Calculated properties

Within HSE06-D3(BJ)//r²SCAN+rVV10, the etch step (*O)3Si(CH3) + HF(g) + HF(g) → (*O)3SiF + CH4(g) + HF(g) (HF replacing CH3, with a second HF as the proton's relay) on amorphous SiO2 slab with 4.1 Si-bound CH3 groups per nm² of surface (at the Si atom initially coordinated to three O at 1.61, 1.64 and 1.66 Å and one C at 1.84 Å, breaking the 1.84 Å bond, 1.45 nm² supercell) (remark: may include the release of crowding strain; one patch of a glass that a learned potential made; one site of one small amorphous model) is found to have a computed Eg (thin slab with surface states, after the step, any gaseous product desorbed) of 6.85 eV, an E_HOMO − E_vac of the slab (after the step, any gaseous product desorbed) of -8.07 eV and an E_LUMO − E_vac of the slab (after the step, any gaseous product desorbed) of -1.22 eV. Within HSE06-D3(BJ)//r²SCAN+rVV10, the reaction Si2H6(g) + H* → Si2H5* + H2(g) (exchange with a surface group; the molecule's Si atom gives one of its own H atoms to the leaving group, and takes the surface's) at a surface Si atom on Si(111) covered with adsorbed hydrogen (simulation box cross-sectional area: 1.15 nm2) (remark: its k-points omit Γ, so the gap may be too wide) is found to have a computed pre-reaction bandgap of the thin slab with surface states included of 1.68 eV, a slab HOMO energy vs. vacuum before reaction of -5.24 eV, a vacuum-aligned lowest empty level of the slab before the surface reaction of -3.56 eV, a computed band gap Eg of the thin slab with surface states at the transition-state geometry of 1.68 eV, a computed thin-slab Eg including surface states after reaction and desorption of any gaseous byproduct of 1.68 eV and an E_HOMO − E_vac of the slab after the reaction step with any gaseous product removed of -5.24 eV.